B3PW91 predicts that delafossite ScAgO2 has a volume per atom of 14 A^3/atom.